[RPBE//r2SCAN+rVV10] OH-terminated α-cristobalite SiO2(101), 4.9 single SiOH/nm², reaction O-Si(OEt)3* + H2O → O-Si(OH)(OEt)2* + EtOH (co-reactant's ligand exchange; following O-H* + Si(OEt)4 → O-Si(OEt)3* + EtOH; the grafted Si is bonded to one O of the surface), A = 1.63 nm² per surface cell (remark: r2SCAN+rVV10 missed its lab check on barriers; a higher saddle may lie on the way; the saddle covers only part of the step): activation barrier relative to the adsorbed state = 1.65 eV, transition-state energy relative to the separated reactants = 1.27 eV, activation energy of the reverse reaction starting from the adsorbed products = 0.93 eV
[RPBE//r2SCAN+rVV10] Si0.5Ge0.5(100)(2×1) with one F per dimer atom, etch step F2(g) → F (on a further Ge and a further Si) + F (on the site's own Si), with the surface's Ge-Si parted (the first reaction of F2 near the Si-Ge dimer bond of (*Ge)2(*GeF)SiF), 1.22 nm² cell, Ge site starting with one 1.74 Å bond to F and 2.40, 2.41 and 2.46 Å bonds to Si (remark: r2SCAN+rVV10 missed its lab check on barriers; another bond may react more easily; one random arrangement of the alloy; the saddle may be that of another motion): activation barrier relative to the adsorbed state = -0.04 eV, transition-state energy relative to the separated reactants = 0.16 eV, activation barrier in the reverse direction = 6.16 eV, overall barrier (largest rise from any state to a later one) = 0.20 eV
[RPBE//r2SCAN+rVV10] slab of Si(111) whose top-layer atoms are each capped with one H, etch step (*Si)GeBr3 + HF(g) + H2O(g) → *SiH + GeBr3F(g) + H2O(g) (HF breaking the last Ge-Si back bond, with H2O as the proton's relay), simulation cell of 1.15 nm² (remark: r2SCAN+rVV10 missed its lab check on barriers): activation barrier relative to the adsorbed reactants = 2.91 eV, transition-state energy relative to the separated reactants = 2.60 eV, reverse barrier height measured from the adsorbed product state = 2.76 eV
[HSE06-D3(BJ)//r2SCAN+rVV10] non-crystalline Si3N4 with surface concentrations [NH2] = 4.3 nm⁻² and [NH] = 4.3 nm⁻², etch step (*N)3Si(NH2) + HF(g) → (*N)2SiF(NH2) + *NH (HF breaking the Si-N back bond), initial coordination shell of the reacting Si: 4 N at 1.72, 1.75, 1.77 and 1.77 Å, scissile bond 1.77 Å, supercell area 1.16 nm² (remark: r2SCAN+rVV10 missed its lab check on barriers; a higher saddle may lie on the way; its edge-sharing tetrahedra may be unusually reactive; one patch of a glass that a learned potential made; one site of one small amorphous model; the saddle covers only a later part of the step; the surface is metastable, as it has a lower form): activation barrier relative to the adsorbed reactants = 1.99 eV, transition-state energy relative to the separated reactants = 1.05 eV
[r2SCAN on r2SCAN+rVV10 geometries] a-Al2O3, reaction Al-O + H2O → Al-OH + H-O of one molecule with one Al-O bond, attack at the Al of one AlO5 unit, 1.95 Å bond taken as typical, leaving O shared by 3 Al at 98° and 121° to this bond (remark: barely checked against measurements; a learned potential made the glass; other bonds change too; probably about 0.2 eV too low, to judge by coupled cluster on molecules; the search is unsure in glasses with a metal; includes the molecule's move from another atom, where it may react more easily): activation energy relative to the molecule's lowest-energy state next to the bond = 2.25 eV
[ωB97M-V//r2SCAN+rVV10] clean (-111) facet of m-HfO2, ligand transfer O* + PCl3 → O-PCl2* + Cl*, which hands Cl to a top Hf atom (originally bonded to 6 O), surface area of 1.31 nm² per cell (remark: not checked against measurements; the ligand ends on another atom): activation barrier relative to the adsorbed state = 0.05 eV, transition-state energy relative to the separated reactants = -1.06 eV, activation barrier in the reverse direction = 2.01 eV, overall barrier (largest rise from any state to a later one) = 0.05 eV